Relaxed structures from a DFT study of these cases:
- an N dangling bond (backed by three Ga) with added F near the interface of Al2O3 on Al0.25Ga0.75N(0001)
- an N dangling bond (backed by three Ga) near the interface of Al2O3 on Al0.25Ga0.75N(0001)

They can include metastable forms and reference structures, such as a clean host or a free molecule. Learned potentials proposed many of the starting structures, and made any amorphous part.

A periodic cell (Al71FGa56H3N75O79), relaxed in r2SCAN:
285
Lattice="11.4785 0 0 -0.4415 11.47 0 -0.3357 -0.4538 23.5157" pbc="T T T"
N 3.486 0.886 0.014
N 5.569 3.179 0.045
N 8.72 2.4 0.145
N 2.522 3.997 0.123
N 10.941 4.797 0.116
N 7.837 5.496 0.069
N 0.798 10.092 0.058
N 4.704 6.292 0.205
N 6.915 8.593 0.186
N 6.536 0.164 0.314
N 0.359 1.69 0.339
N 1.729 7.077 0.278
N 10.034 7.847 0.324
N 3.942 9.33 0.255
N 9.114 10.926 0.324
Al 5.175 1.457 0.724
Ga 7.338 3.721 0.683
Ga 2.225 2.19 0.758
Ga 10.436 3.039 0.777
Ga 4.319 4.468 0.768
Ga 1.214 5.252 0.807
Ga 9.56 6.008 0.81
Ga 6.533 6.763 0.781
Al 3.48 7.574 0.845
Ga 0.351 8.348 0.848
Ga 2.561 10.624 0.759
Ga 10.946 11.296 0.834
Al 8.282 0.722 0.878
Ga 8.658 9.093 0.897
Al 5.66 9.836 0.858
N 5.166 1.391 2.672
N 2.154 2.17 2.724
N 10.506 2.972 2.723
N 7.392 3.725 2.687
N 4.308 4.491 2.729
N 6.516 6.798 2.737
N 3.39 7.559 2.733
N 5.655 9.892 2.746
N 2.545 10.669 2.723
N 8.236 0.683 2.759
N 1.232 5.303 2.761
N 9.606 6.014 2.765
N 0.388 8.306 2.792
N 8.718 9.092 2.814
N 10.942 11.366 2.77
Al 6.497 0.183 3.34
Al 3.443 0.927 3.347
Ga 5.632 3.193 3.319
Ga 3.864 9.363 3.347
Ga 0.36 1.698 3.367
Ga 8.722 2.474 3.363
Ga 2.544 3.982 3.355
Ga 10.944 4.752 3.389
Ga 7.825 5.501 3.358
Ga 4.746 6.284 3.353
Al 1.677 7.045 3.376
Ga 10.062 7.808 3.382
Ga 6.945 8.578 3.405
Ga 0.807 10.11 3.405
Ga 9.152 10.89 3.401
N 6.518 0.177 5.241
N 3.403 0.893 5.261
N 0.309 1.721 5.32
N 8.779 2.474 5.319
N 5.641 3.212 5.279
N 2.54 3.977 5.304
N 10.924 4.705 5.346
N 7.807 5.542 5.312
N 4.792 6.314 5.311
N 1.661 7.034 5.274
N 10.031 7.838 5.334
N 3.836 9.385 5.299
N 0.824 10.124 5.349
N 6.986 8.56 5.356
N 9.167 10.837 5.351
Ga 8.28 0.678 5.931
Ga 5.175 1.428 5.905
Ga 2.097 2.19 5.949
Ga 7.411 3.732 5.92
Ga 4.318 4.506 5.893
Ga 9.601 6.025 5.923
Al 6.527 6.805 5.91
Ga 3.426 7.579 5.916
Ga 0.344 8.324 5.94
Al 8.731 9.083 5.933
Ga 5.63 9.866 5.915
Al 2.55 10.629 5.93
Ga 11.386 -0.085 5.965
Al 10.501 2.957 5.953
Ga 1.219 5.255 5.956
N 4.271 4.494 7.833
N 6.534 6.806 7.797
N 8.753 9.095 7.828
N 2.568 10.605 7.828
N -0.058 -0.053 7.922
N 8.285 0.704 7.888
N 5.161 1.444 7.855
N 2.058 2.226 7.926
N 10.498 2.902 7.862
N 7.44 3.697 7.873
N 1.252 5.224 7.93
N 9.617 6.011 7.864
N 3.432 7.622 7.868
N 0.347 8.313 7.887
N 5.585 9.874 7.863
Ga 5.629 3.234 8.441
Ga 4.759 6.298 8.414
Ga 6.962 8.616 8.442
Ga 6.502 0.19 8.504
Ga 3.397 0.92 8.513
Al 0.331 1.687 8.545
Al 8.749 2.446 8.467
Al 2.574 3.968 8.48
Ga 10.907 4.718 8.508
Ga 7.84 5.522 8.47
Ga 1.68 7.052 8.509
Ga 10.057 7.791 8.509
Al 3.857 9.376 8.473
Ga 0.808 10.093 8.538
Ga 9.194 10.882 8.503
N 4.769 6.278 10.332
N 8.779 2.463 10.351
N 5.606 3.269 10.377
N 2.656 3.978 10.39
N 7.814 5.534 10.418
N 6.939 8.695 10.375
N 3.857 9.412 10.368
N 9.215 10.881 10.448
N 6.462 0.203 10.465
N 3.369 0.888 10.482
N 0.305 1.68 10.494
N 10.878 4.694 10.479
N 1.695 7.028 10.482
N 10.063 7.757 10.455
N 0.852 10.043 10.502
Ga 7.408 3.713 10.919
Ga 1.238 5.198 10.889
Ga 5.126 1.512 11.031
Al 10.461 2.928 11.048
Al 4.386 4.561 10.985
Ga 6.504 6.862 10.96
Ga 3.497 7.596 10.975
Ga 8.748 9.105 11.002
Al 5.597 9.905 10.991
Ga 8.281 0.681 11.068
Ga 2.086 2.228 11.067
Ga 0.341 8.255 11.146
Al 2.555 10.597 11.112
Ga -0.059 -0.186 11.186
Ga 9.542 6.007 11.175
H 8.31 0.681 12.602
O 4.752 4.765 12.743
O 1.171 4.99 12.718
O 6.602 7.337 12.725
O 5.341 9.903 12.73
O 4.738 2.024 12.849
O 7.343 3.363 12.751
O 3.877 7.475 12.777
O 9.07 8.957 12.823
O 10.412 2.974 12.872
O 2.594 10.78 12.906
O 1.874 2.424 12.987
O 9.008 6.103 13.006
O 0.237 7.872 13.045
O -0.243 10.724 12.988
Al 5.697 3.388 13.624
Al 8.161 7.641 13.557
Al 8.768 2.847 13.749
Al 0.518 3.566 13.67
Al 5.326 8.288 13.696
Al 3.995 6.027 13.8
Al 0.842 6.371 13.782
Al 4.172 10.734 13.832
Al 10.578 9.187 13.949
Al 3.321 2.169 13.987
Al 1.146 11.153 14.183
O 8.696 1.278 14.623
O -0.358 5.342 14.591
O 2.412 6.166 14.649
O 5.554 0.398 14.814
O 4.146 3.55 14.833
Al 9.341 5.699 14.795
O 6.969 8.558 14.751
O 5.106 6.769 14.917
O 4.247 9.303 14.863
O 3.106 0.688 14.992
O 9.609 7.599 14.981
O 0.448 0.8 15.056
O 6.688 2.91 15.085
O 9.033 3.948 15.054
O 0.754 9.644 15.114
O 9.48 10.192 15.117
Al 10.175 0.445 15.259
Al 7.051 1.085 15.437
O 0.874 3.353 15.402
O 7.528 5.848 15.516
Al 8.005 9.543 15.842
Al 6.515 7.231 16.009
Al 7.502 4.136 16.177
Al -0.107 4.742 16.329
Al 4.52 0.754 16.353
Al 2.362 6.353 16.418
O 7.27 11.009 16.409
Al 0.566 1.927 16.552
Al 4.352 3.871 16.576
Al 4.035 9.031 16.554
O 2.524 8.1 16.726
O 10.322 1.285 16.779
O 9.751 5.695 16.811
Al 0.995 9.107 16.765
O 0.741 6.154 16.864
Al 9.653 7.477 16.903
O 6.154 1.34 17.039
O 7.989 8.164 16.974
O 3.82 2.273 17.115
O 5.931 4.429 17.219
O 5.315 7.948 17.219
O 3.27 5.117 17.285
O 10.81 8.785 17.291
O 3.96 10.661 17.295
O -0.199 3.412 17.548
O 8.489 3.707 17.662
Al 7.167 0.291 17.934
Al 9.618 2.392 17.947
O 1.529 1.311 17.982
O 1.571 9.798 18.349
Al 9.07 5.255 18.547
O 8.493 1.117 18.635
Al 3.257 2.23 18.789
O 9.721 7.132 18.856
Al 5.065 7.583 18.939
Al 5.883 4.55 19.039
Al 10.274 9.211 18.967
Al 1.526 -0.099 19.091
O 5.906 10.709 19.092
O 2.103 3.588 19.192
Al 2.922 5.217 19.241
O 8.677 10.017 19.191
Al 4.092 10.573 19.215
O -0.635 10.928 19.184
Al 0.271 3.387 19.337
O 4.644 5.921 19.3
O 3.742 8.733 19.265
O 1.681 6.558 19.352
O 3.421 0.534 19.464
O 10.559 2.072 19.486
O 4.779 3.198 19.519
O 10.624 4.857 19.475
Al 1.945 8.363 19.525
Al 9.842 0.399 19.561
O 7.518 5.128 19.567
Al -0.19 6.577 19.688
Al 7.109 9.6 19.723
O 6.492 8.007 19.803
O 0.118 8.432 19.949
O 1.196 11.057 20.968
O 9.199 0.507 21.249
O 6.694 2.006 21.219
O 0.554 3.616 21.191
O 3.044 5.032 21.172
O 3.991 10.524 21.197
O 3.393 2.203 21.43
Al 5.205 2.859 21.398
O 5.783 4.678 21.424
O 2.046 8.549 21.355
Al 3.182 0.372 21.533
O 8.922 3.769 21.469
Al 7.578 5.043 21.503
O 10.802 6.294 21.454
O 7.231 9.66 21.497
O 8.008 6.837 21.605
O 4.817 7.554 21.6
O 10.014 9.197 21.617
Al 0.473 9.505 21.614
Al 10.577 4.474 21.713
Al 8.318 2.035 21.755
Al 2.227 3.555 21.752
Al 6.615 7.985 21.751
Al 4.46 5.811 21.851
Al 3.663 8.916 21.902
Al 9.615 7.463 22.01
Al 8.738 10.397 22.016
F 0.051 1.207 22.382
H 6.226 -0.31 22.804
H 1.362 6.646 22.772

A periodic cell (Al71FGa56H3N75O79, charge +1, net moment 1 μB), relaxed in r2SCAN:
285
Lattice="11.4785 0 0 -0.4415 11.47 0 -0.3357 -0.4538 23.5157" pbc="T T T"
N 3.498 0.893 0.018
N 2.529 3.997 0.121
N 10.934 4.79 0.104
N 7.835 5.493 0.075
N 0.794 10.095 0.054
N 8.723 2.397 0.173
N 4.699 6.292 0.209
N 6.915 8.583 0.187
N 3.944 9.333 0.249
N 6.539 0.146 0.334
N 0.366 1.686 0.338
N 1.727 7.076 0.272
N 10.031 7.85 0.315
N 9.113 10.927 0.327
N 5.603 3.163 0.464
Al 5.16 1.357 0.816
Ga 2.227 2.188 0.771
Ga 10.453 3.033 0.788
Ga 7.434 3.745 0.775
Ga 4.265 4.523 0.83
Ga 1.201 5.254 0.803
Ga 9.568 6.016 0.81
Ga 6.535 6.763 0.795
Al 3.473 7.585 0.847
Ga 0.347 8.348 0.846
Ga 2.553 10.617 0.759
Ga 10.944 11.294 0.842
Al 8.284 0.712 0.903
Ga 8.658 9.091 0.901
Al 5.663 9.816 0.87
N 5.163 1.364 2.728
N 2.157 2.167 2.73
N 10.51 2.969 2.729
N 7.41 3.726 2.744
N 6.517 6.792 2.745
N 3.391 7.558 2.733
N 2.544 10.666 2.721
N 8.236 0.678 2.776
N 4.302 4.494 2.768
N 1.231 5.299 2.755
N 9.608 6.014 2.763
N 0.388 8.303 2.787
N 8.719 9.088 2.816
N 5.656 9.883 2.754
N 10.943 11.363 2.773
Ga 5.635 3.186 3.348
Al 6.508 0.162 3.375
Al 3.43 0.916 3.377
Ga 0.361 1.692 3.378
Ga 8.74 2.459 3.396
Ga 2.529 3.977 3.378
Ga 10.944 4.751 3.399
Ga 7.835 5.514 3.389
Ga 4.747 6.297 3.378
Al 1.675 7.042 3.378
Ga 10.066 7.807 3.39
Ga 6.949 8.574 3.418
Ga 3.863 9.362 3.358
Ga 0.806 10.104 3.411
Ga 9.157 10.881 3.415
N 6.523 0.17 5.262
N 3.399 0.889 5.277
N 0.311 1.718 5.325
N 8.784 2.468 5.338
N 5.642 3.209 5.295
N 2.538 3.974 5.316
N 7.811 5.544 5.329
N 4.793 6.314 5.323
N 1.661 7.031 5.273
N 10.032 7.835 5.336
N 3.836 9.384 5.304
N 10.925 4.704 5.35
N 6.988 8.557 5.363
N 0.825 10.12 5.35
N 9.17 10.832 5.358
Ga 8.285 0.671 5.95
Ga 5.175 1.422 5.92
Ga 7.415 3.73 5.934
Ga 4.318 4.504 5.905
Ga 9.607 6.025 5.936
Al 6.529 6.805 5.925
Ga 3.422 7.579 5.926
Ga 0.345 8.321 5.946
Al 8.733 9.08 5.944
Ga 5.63 9.859 5.93
Al 2.548 10.623 5.942
Ga 11.388 -0.089 5.974
Ga 2.095 2.187 5.966
Al 10.506 2.955 5.966
Ga 1.218 5.256 5.967
N 4.272 4.493 7.839
N 6.535 6.806 7.805
N 8.754 9.094 7.834
N 2.567 10.602 7.835
N -0.058 -0.054 7.926
N 8.288 0.701 7.898
N 5.162 1.441 7.863
N 2.059 2.225 7.933
N 10.502 2.902 7.869
N 7.442 3.697 7.88
N 1.253 5.224 7.934
N 9.62 6.011 7.872
N 3.43 7.621 7.871
N 0.348 8.312 7.889
N 5.585 9.87 7.871
Ga 5.631 3.233 8.446
Ga 4.758 6.299 8.418
Ga 6.504 0.187 8.512
Ga 3.397 0.917 8.518
Al 8.752 2.445 8.473
Al 2.574 3.967 8.486
Ga 10.909 4.718 8.515
Ga 7.842 5.523 8.476
Ga 1.679 7.052 8.515
Ga 10.059 7.792 8.515
Ga 6.964 8.615 8.452
Al 3.856 9.373 8.479
Ga 0.807 10.091 8.543
Ga 9.196 10.879 8.512
Al 0.332 1.684 8.552
N 4.768 6.281 10.332
N 8.783 2.463 10.354
N 5.61 3.268 10.377
N 2.657 3.978 10.393
N 7.815 5.537 10.42
N 6.94 8.694 10.381
N 3.856 9.41 10.37
N 6.465 0.201 10.469
N 3.371 0.887 10.484
N 0.307 1.678 10.496
N 10.881 4.696 10.483
N 1.694 7.029 10.484
N 10.064 7.761 10.457
N 0.848 10.044 10.503
N 9.215 10.882 10.454
Ga 7.412 3.715 10.913
Ga 1.24 5.199 10.891
Ga 5.129 1.51 11.025
Al 10.465 2.929 11.044
Al 4.389 4.563 10.978
Ga 6.502 6.861 10.961
Ga 3.495 7.596 10.977
Ga 8.747 9.106 11.006
Al 5.596 9.903 10.992
Ga 8.282 0.682 11.072
Ga 2.088 2.226 11.062
Ga 0.341 8.258 11.146
Al 2.552 10.594 11.107
Ga -0.061 -0.186 11.19
Ga 9.545 6.012 11.169
H 8.31 0.691 12.606
O 7.354 3.371 12.746
O 4.767 4.775 12.729
O 1.179 4.992 12.722
O 6.589 7.334 12.728
O 5.332 9.9 12.728
O 4.746 2.023 12.842
O 3.866 7.47 12.781
O 9.059 8.959 12.828
O 10.423 2.977 12.869
O 2.582 10.771 12.897
O 1.873 2.42 12.985
O 9.015 6.118 12.997
O 0.238 7.88 13.044
O -0.253 10.725 12.994
Al 5.703 3.396 13.6
Al 8.145 7.643 13.553
Al 8.781 2.852 13.733
Al 0.528 3.564 13.661
Al 5.311 8.289 13.691
Al 3.994 6.019 13.799
Al 0.85 6.382 13.775
Al 4.159 10.735 13.82
Al 10.567 9.182 13.95
Al 3.328 2.167 13.967
Al 1.141 11.147 14.175
O 8.7 1.292 14.623
O -0.349 5.368 14.599
O 2.41 6.172 14.657
O 6.959 8.568 14.749
O 5.565 0.391 14.798
O 4.134 3.574 14.793
Al 9.354 5.719 14.77
O 5.098 6.77 14.921
O 4.23 9.306 14.858
O 3.117 0.674 14.964
O 9.047 3.961 15.037
O 9.624 7.614 14.982
O 0.443 0.799 15.062
O 6.685 2.92 15.071
O 0.753 9.649 15.123
O 9.474 10.193 15.122
Al 10.167 0.442 15.256
Al 7.053 1.098 15.422
O 0.855 3.358 15.4
O 7.551 5.878 15.469
Al 7.996 9.549 15.838
Al 6.511 7.236 15.995
Al 7.522 4.161 16.123
Al 4.529 0.742 16.312
Al -0.117 4.75 16.326
Al 2.351 6.358 16.42
O 7.271 11.022 16.407
Al 0.532 1.933 16.53
Al 4.348 3.884 16.526
Al 4.024 9.035 16.544
O 2.513 8.104 16.747
O 10.304 1.281 16.786
O 9.746 5.707 16.819
Al 0.988 9.122 16.773
O 0.742 6.138 16.899
Al 9.653 7.491 16.891
O 6.141 1.349 17.025
O 3.797 2.273 17.021
O 7.986 8.169 16.971
O 5.933 4.505 17.11
O 5.314 7.967 17.213
O 3.265 5.108 17.279
O 10.806 8.795 17.309
O 3.945 10.671 17.289
O -0.213 3.414 17.549
O 8.467 3.723 17.648
Al 7.158 0.301 17.919
Al 9.598 2.403 17.944
O 1.522 1.302 17.967
O 1.568 9.817 18.363
Al 9.064 5.272 18.538
Al 3.102 2.179 18.616
O 8.46 1.145 18.652
Al 5.896 4.643 18.888
O 9.714 7.14 18.871
Al 5.061 7.616 18.93
Al 10.254 9.21 18.984
Al 1.502 -0.104 19.118
O 5.891 10.735 19.092
O 2.095 3.574 19.176
Al 2.924 5.216 19.209
O 8.659 10.039 19.194
Al 4.075 10.593 19.199
O -0.652 10.934 19.22
O 4.807 3.258 19.32
Al 0.252 3.395 19.338
O 4.65 5.946 19.268
O 3.737 8.751 19.271
O 1.682 6.557 19.361
O 3.419 0.588 19.465
O 10.55 2.074 19.484
O 10.603 4.853 19.492
Al 1.943 8.365 19.525
Al 9.814 0.411 19.568
O 7.491 5.141 19.552
Al -0.192 6.582 19.691
Al 7.091 9.625 19.73
O 6.485 8.027 19.804
O 0.118 8.438 19.955
O 1.657 -0.385 20.982
Al 5.178 2.904 21.011
O 3.059 5.024 21.138
O 0.567 3.617 21.19
O 3.995 10.539 21.186
O 9.147 0.523 21.256
O 6.586 2.006 21.38
O 2.046 8.565 21.353
Al 3.22 0.395 21.537
O 3.519 2.259 21.475
O 8.885 3.752 21.463
O 5.748 4.622 21.453
Al 7.551 5.033 21.505
O 10.793 6.291 21.455
O 7.216 9.667 21.506
O 7.991 6.823 21.604
O 4.814 7.543 21.6
O 9.999 9.203 21.608
Al 0.474 9.518 21.613
Al 10.563 4.465 21.696
Al 6.609 7.987 21.749
Al 8.271 2.035 21.794
Al 2.246 3.566 21.752
Al 4.453 5.804 21.858
Al 3.667 8.923 21.891
Al 9.604 7.462 22.001
Al 8.725 10.403 22.021
F 0.035 1.203 22.381
H 6.212 -0.313 22.823
H 1.355 6.649 22.766

A periodic cell (Al71FGa56H3N75O79, charge +2), relaxed in r2SCAN:
285
Lattice="11.4785 0 0 -0.4415 11.47 0 -0.3357 -0.4538 23.5157" pbc="T T T"
N 3.493 0.896 0.022
N 2.528 4 0.127
N 10.932 4.795 0.11
N 7.831 5.497 0.1
N 0.792 10.098 0.058
N 8.714 2.404 0.177
N 4.698 6.293 0.221
N 6.912 8.588 0.196
N 6.534 0.154 0.338
N 0.36 1.691 0.342
N 1.724 7.079 0.276
N 10.028 7.852 0.324
N 3.94 9.335 0.252
N 9.109 10.93 0.332
N 5.597 3.17 0.41
Al 5.164 1.394 0.799
Ga 2.225 2.19 0.767
Ga 10.444 3.039 0.786
Ga 7.39 3.737 0.751
Ga 4.288 4.5 0.812
Ga 1.202 5.256 0.802
Ga 9.566 6.018 0.813
Ga 6.529 6.769 0.795
Al 3.47 7.587 0.847
Ga 0.345 8.353 0.846
Ga 2.553 10.622 0.758
Ga 10.942 11.297 0.84
Al 8.278 0.716 0.9
Ga 8.655 9.096 0.902
Al 5.656 9.826 0.868
N 5.16 1.371 2.733
N 2.152 2.17 2.731
N 10.506 2.972 2.733
N 3.387 7.562 2.736
N 2.54 10.668 2.724
N 8.234 0.682 2.779
N 7.4 3.73 2.757
N 4.3 4.495 2.777
N 1.226 5.303 2.758
N 9.605 6.019 2.772
N 6.513 6.799 2.756
N 0.384 8.307 2.791
N 8.716 9.093 2.822
N 5.653 9.888 2.757
N 10.94 11.367 2.775
Ga 5.624 3.183 3.34
Al 6.503 0.167 3.368
Al 3.426 0.918 3.37
Ga 0.358 1.694 3.375
Ga 8.738 2.461 3.388
Ga 2.521 3.979 3.369
Ga 10.941 4.755 3.397
Ga 7.832 5.52 3.38
Ga 4.74 6.301 3.37
Al 1.671 7.046 3.377
Ga 10.065 7.814 3.387
Ga 6.946 8.584 3.414
Ga 3.858 9.367 3.354
Ga 0.804 10.108 3.408
Ga 9.156 10.887 3.41
N 6.519 0.173 5.263
N 3.399 0.892 5.277
N 0.308 1.72 5.327
N 8.779 2.473 5.34
N 5.641 3.212 5.299
N 2.538 3.977 5.314
N 7.81 5.543 5.331
N 4.789 6.314 5.321
N 1.657 7.034 5.274
N 10.03 7.838 5.339
N 3.834 9.385 5.305
N 10.923 4.707 5.353
N 6.985 8.561 5.365
N 0.822 10.123 5.351
N 9.168 10.836 5.359
Ga 8.283 0.673 5.94
Ga 5.17 1.422 5.915
Ga 7.411 3.732 5.933
Ga 4.314 4.507 5.902
Ga 9.607 6.029 5.933
Al 6.524 6.809 5.917
Ga 3.417 7.582 5.921
Ga 0.343 8.325 5.944
Al 8.73 9.085 5.938
Ga 5.625 9.861 5.923
Al 2.545 10.626 5.939
Ga 11.387 -0.085 5.969
Ga 2.093 2.188 5.962
Al 10.506 2.959 5.964
Ga 1.217 5.26 5.964
N 4.272 4.492 7.838
N 6.534 6.802 7.802
N 8.755 9.093 7.837
N 2.567 10.601 7.833
N -0.057 -0.056 7.927
N 8.289 0.699 7.897
N 5.163 1.44 7.862
N 2.06 2.224 7.931
N 10.501 2.901 7.872
N 7.444 3.696 7.883
N 1.252 5.223 7.932
N 9.619 6.01 7.872
N 3.432 7.619 7.867
N 0.348 8.311 7.889
N 5.587 9.87 7.871
Ga 5.629 3.232 8.445
Ga 4.756 6.297 8.417
Ga 6.963 8.611 8.449
Ga 6.503 0.186 8.502
Ga 3.395 0.916 8.518
Al 8.755 2.444 8.469
Al 2.573 3.965 8.486
Ga 10.911 4.718 8.516
Ga 7.842 5.522 8.476
Ga 1.68 7.05 8.513
Ga 10.062 7.792 8.515
Al 3.855 9.372 8.476
Ga 0.81 10.089 8.543
Ga 9.2 10.88 8.502
Al 0.335 1.684 8.553
N 4.771 6.278 10.33
N 8.782 2.45 10.359
N 5.61 3.266 10.374
N 2.659 3.975 10.391
N 7.819 5.532 10.419
N 6.942 8.69 10.379
N 3.858 9.408 10.365
N 6.467 0.201 10.468
N 3.371 0.884 10.482
N 0.309 1.674 10.496
N 10.882 4.692 10.481
N 1.698 7.026 10.479
N 10.068 7.755 10.457
N 0.851 10.039 10.502
N 9.222 10.874 10.454
Ga 7.409 3.712 10.913
Ga 1.243 5.197 10.893
Ga 8.28 0.674 11.044
Ga 5.123 1.512 11.028
Al 10.471 2.925 11.05
Al 4.389 4.56 10.983
Ga 6.503 6.853 10.966
Ga 3.496 7.595 10.979
Ga 8.748 9.097 11.01
Al 5.594 9.898 10.994
Ga 2.09 2.225 11.07
Al 2.555 10.591 11.109
Ga -0.05 -0.187 11.195
Ga 9.548 6.005 11.18
Ga 0.346 8.254 11.152
H 8.331 0.601 12.598
O 7.355 3.353 12.737
O 4.774 4.773 12.73
O 1.186 4.994 12.719
O 6.598 7.341 12.724
O 5.334 9.905 12.727
O 4.744 2.022 12.838
O 3.876 7.47 12.777
O 9.069 8.951 12.823
O 10.421 2.981 12.869
O 2.583 10.765 12.895
O 1.874 2.422 12.985
O 9.015 6.108 13.002
O 0.243 7.873 13.041
O -0.25 10.724 12.992
Al 5.704 3.39 13.606
Al 8.153 7.637 13.563
Al 8.78 2.867 13.74
Al 0.527 3.573 13.668
Al 5.318 8.293 13.697
Al 4.002 6.021 13.799
Al 0.858 6.379 13.78
Al 4.158 10.737 13.825
Al 3.326 2.164 13.972
Al 10.578 9.174 13.96
Al 1.147 11.142 14.179
O 8.699 1.268 14.562
O -0.343 5.353 14.591
O 2.42 6.17 14.655
O 6.967 8.569 14.748
O 5.567 0.395 14.794
O 4.147 3.562 14.797
Al 9.361 5.714 14.784
O 5.11 6.773 14.916
O 4.237 9.307 14.859
O 3.122 0.666 14.96
O 9.63 7.61 14.978
O 0.45 0.792 15.064
O 6.707 2.914 15.064
O 9.054 3.956 15.05
O 0.749 9.638 15.116
O 9.477 10.191 15.113
Al 10.174 0.441 15.238
Al 7.057 1.091 15.417
O 0.867 3.355 15.402
O 7.553 5.875 15.472
Al 8.001 9.552 15.839
Al 6.517 7.237 15.999
Al 7.52 4.159 16.134
Al 4.534 0.744 16.319
Al -0.107 4.75 16.329
Al 2.359 6.361 16.419
O 7.282 11.032 16.4
Al 0.534 1.935 16.531
Al 4.344 3.88 16.533
Al 4.03 9.037 16.548
O 2.519 8.106 16.742
O 10.286 1.308 16.753
O 9.752 5.705 16.811
Al 0.99 9.115 16.772
O 0.743 6.153 16.879
Al 9.657 7.489 16.897
O 6.148 1.352 17.02
O 3.799 2.27 17.031
O 7.991 8.169 16.968
O 5.931 4.491 17.117
O 5.317 7.964 17.214
O 3.263 5.107 17.28
O 10.805 8.798 17.306
O 3.95 10.671 17.29
O -0.208 3.418 17.551
O 8.469 3.728 17.654
Al 7.16 0.303 17.919
Al 9.598 2.407 17.944
O 1.52 1.306 17.968
O 1.567 9.813 18.36
Al 9.067 5.274 18.54
O 8.467 1.142 18.648
Al 3.111 2.182 18.633
Al 5.891 4.629 18.9
O 9.713 7.133 18.865
Al 5.062 7.611 18.933
Al 10.258 9.219 18.98
Al 1.505 -0.104 19.114
O 5.894 10.734 19.09
O 2.094 3.577 19.183
Al 2.923 5.217 19.217
O 8.66 10.037 19.203
Al 4.077 10.591 19.203
O -0.652 10.94 19.208
O 4.804 3.25 19.35
Al 0.254 3.395 19.341
O 4.649 5.941 19.272
O 3.737 8.749 19.273
O 1.677 6.558 19.358
O 3.413 0.579 19.465
O 10.55 2.075 19.482
O 10.603 4.854 19.497
Al 1.941 8.365 19.526
Al 9.817 0.412 19.572
O 7.489 5.141 19.553
Al -0.194 6.584 19.695
Al 7.09 9.624 19.734
O 6.484 8.025 19.81
O 0.112 8.44 19.955
O 1.648 -0.387 20.982
Al 5.172 2.902 21.058
O 3.057 5.027 21.148
O 0.561 3.617 21.196
O 3.992 10.539 21.19
O 9.154 0.525 21.261
O 6.601 2 21.35
O 2.042 8.562 21.355
Al 3.211 0.392 21.537
O 3.496 2.252 21.468
O 8.884 3.759 21.47
O 5.753 4.631 21.46
Al 7.55 5.036 21.486
O 10.79 6.295 21.459
O 7.214 9.666 21.511
O 7.987 6.82 21.616
O 4.811 7.544 21.609
O 9.998 9.203 21.618
Al 0.471 9.517 21.614
Al 10.562 4.471 21.696
Al 8.278 2.038 21.79
Al 2.24 3.566 21.753
Al 6.605 7.987 21.75
Al 4.451 5.805 21.864
Al 3.662 8.924 21.892
Al 9.601 7.465 22.007
Al 8.724 10.404 22.022
F 0.032 1.209 22.387
H 6.209 -0.305 22.827
H 1.352 6.653 22.77
